Calculated properties

Calculations on manganese germanium nitride (space group P3m1) (+2% biaxial strain in the (0001) plane, other dimensions held) with DFT-PBEsol (remark: not the ground state) yield a net magnetic moment μ of 0.7 Bohr magnetons per atom.